compound; space group; case; theory; remark; result
ordered In0.5Al0.5P; P-4m2; Nb at the Al position (Nb_Al); r²SCAN with HSE06 band edges; such peaks were too low in GaN; emission peak if radiative (electron capture at charge +1) 1.25 eV
the reaction HCOOH* → COOH* + H* on Rh(111) precovered with 1.9 (MeCp) per nm²; -; 1.57 nm² cell; optB88-vdW//rev-vdW-DF2; not checked against measurements; reaction energy (each species adsorbed separately) -0.70 eV
O-site vacancy in 1:1 Ga:Zn amorphous oxide (cation atomic ratio); -; 162-atom sample no. 5, Fermi level at the conduction band minimum, against ½O2; HISS; "a learned potential made the glass; not checked against measurements"; formation energy at the most stable site (charge +2) 4.29 eV
O-doped GaSb (F-43m, 5.5×10²⁰ cm⁻³, 3.12% of Sb sites substituted); -; periodic array of neutral dopants, at the undoped r2SCAN+rVV10 lattice, site symmetry 3m, no spin-orbit coupling; LAK on r²SCAN geometries; "not checked against measurements; another form is close in energy, and other methods may prefer it; its carriers are neither clearly free nor bound"; "band velocity relative to the undoped band's (corrected for the array's band folding, conduction band, at the level that one electron per dopant would reach) 0.81; spectral weight kept by the unfolded band (conduction band, at the level that one electron per dopant would reach) 60 %; share of the band on O (conduction band, at the level that one electron per dopant would reach) 0.9 %; share of the band on the replaced atom before doping (conduction band, at the level that one electron per dopant would reach) 1.6 %"
gaseous MoCl5(NHMe); -; name: pentachloro(methylamido)molybdenum; binary-encounter-Bethe (BEB) theory on G0W0 levels//ωB97X-D3(BJ); not checked against measurements; "total electron-impact ionization cross section at 12 eV 0.927 Å²; total electron-impact ionization cross section at 15 eV 4.62 Å²; total electron-impact ionization cross section at 20 eV 11.5 Å²; total electron-impact ionization cross section at 30 eV 20.4 Å²; total electron-impact ionization cross section at 50 eV 27.2 Å²; total electron-impact ionization cross section at 70 eV 28.3 Å²"
one Hf atom on suspended single-layer 1T-TiS2 with a closest-spaced pair of V_S, one per face; -; -; HSE06+rVV10 on r²SCAN+rVV10 geometries; "not checked against measurements; the empty opening is metastable; at its deepest site the atom has taken the place of one Ti, which it pushed off; a lower state that displaces an atom of the sheet isn't counted"; barrier to pass through the sheet from its deepest site 1.54 eV
Sn_Ga with added F near the a-HfO2/a-InGaZnO4 interface; -; 6.2 Å into the amorphous InGaZnO4 from interface 1; HISS; "one site in one model; not checked against measurements"; "binding energy (positive if bound) relative to a free F atom (Fermi level at the VBM of amorphous InGaZnO4) 0.38 eV; binding energy (positive if bound) relative to a free F atom (Fermi level at mid-gap of amorphous InGaZnO4) 2.16 eV; binding energy (positive if bound) relative to a free F atom (Fermi level at the CBM of amorphous InGaZnO4) 3.93 eV"
GaAs; -; Zn-vacancy pair (Zn_Ga–V_Ga), net spin 0 μB at charge -2 and 1 μB at charge -3; r²SCAN; "the same atoms are lower as another defect; the spin is unsure; the pair isn't bound at some charges; such values missed their lab check"; "emission width at 0 K (electron capture at charge -2) 0.07 eV; emission width at 0 K (hole capture at charge -3) 0.06 eV"
short-circuited Pd(111)/ZrO2(001)/Pd(111) capacitor with a polar Pca2_1 film; -; 8 cation planes thick, fcc Pd strained to fit the film, abrupt single-domain model, polarization counted from cubic fluorite; r²SCAN+rVV10; "the same calculation in HSE06 missed its lab check; the electrode is strained by up to 5.9%"; "electron barrier (interface that the polarization points away from) 2.15 eV; electron barrier (interface that the polarization points toward) 2.83 eV; hole barrier (interface that the polarization points away from) 2.25 eV; hole barrier (interface that the polarization points toward) 1.57 eV"
a-In-Zn-O (cation ratio In:Zn = 5:1); -; "O atom (bonded to 3 In and 1 Zn; 3.01 Å from the defect) at an O vacancy holding two H (charge 0; as two H on metals; the missing O was bonded to 3 In; nearest metals In at 1.8 Å, In at 2.3 Å, In at 2.4 Å, In at 3.1 Å and In at 3.3 Å)"; HSE06 on r²SCAN geometries; "such values missed their lab check; a learned potential made the glass; the sign means little, as η is near 1"; quadrupole coupling C_Q of ¹⁷O -3.43 MHz
reconstructed fluorinated monoclinic HfO2(-111) surface bearing F, after adsorption of 3.1 HF/nm²; -; removal of one surface atom as HfF4(g), 1.31 nm² cell; r²SCAN+rVV10; "not checked against measurements; a rebuilt layer, which a real surface needn't reach; an upper bound"; removal energy (at the easiest site found, with any ligands taken from the surface) 2.75 eV
α-cristobalite SiO2(101) with 4.9 single silanols per nm²; -; band of the O-H stretch of OH bonded to Si (one mode per cell) at the reacting site after the step Hf-O-H* + ZnEt2 → Hf-O-ZnEt* + C2H6 (earlier: HfCl4 binds at O-H and loses Cl as HCl, then H2O replaces the grafted group's Cl with OH, releasing HCl (three times)), 1.6 nm² cell; rev-vdW-DF2; "such values missed their lab check in r2SCAN+rVV10; the product may have lower forms"; harmonic wavenumber 3639 cm-1
protonolysis reaction Al(C2H5)(OH)2(g) + H2O(g) → Al(OH)3(g) + C2H6(g); -; -; PW6B95-D3(BJ)//ωB97X-D3(BJ); -; reaction enthalpy at 298 K -141.2 kJ/mol
rearranged form of amorphous Al2O3 with OH, then modified (added HF: 7.2 per nm²); -; recoil ejection of AlF2 from the surface, kick along the outward normal to the group AlF2 as a whole, which has 1 Al-O and 2 Al-F bonds to the surface and whose Al lies 1.99 Å below the highest atom, 1.11 nm² cell at 0 K; r²SCAN; a learned potential made the glass; "length of its Al-O bond to the surface (before the kick) 1.79 Å; mean length of its Al-F bonds to the surface (before the kick) 1.84 Å; mean Al-F bond length within the group (before the kick) 1.71 Å; total Bader charge of the group (before the kick) 0.82 e; Bader charge of the kicked Al (before the kick) 2.52 e; mean Bader charge of the F bonded to it (before the kick) -0.88 e"
ordered In0.25Al0.75P; P-43m; Nb at the In position (Nb_In), an ordered alloy; DD-RSH-CAM; -; "distance from the Nb atom to its nearest neighbour, P (charge +2) 2.40 Å; displacement of the Nb atom from the lattice site (charge +2) 0.03 Å; distance from the Nb atom to its nearest neighbour, P (charge +1) 2.43 Å; displacement of the Nb atom from the lattice site (charge +1) 0.01 Å; distance from the Nb atom to its nearest neighbour, P (charge 0) 2.46 Å; displacement of the Nb atom from the lattice site (charge 0) 0.01 Å"
interstitial O near the interface of SiO2 on Si0.75Ge0.25(001) strained to Si; -; 3.7 Å into the amorphous SiO2 from interface 2, bonded to 1 O + 1 Si at charge 0, bonded to 2 Si at charge -2, Fermi level at the VBM of Si0.75Ge0.25, against O2 molecules; HISS; "one site in one model; not checked against measurements"; formation energy (charge 0) 1.47 eV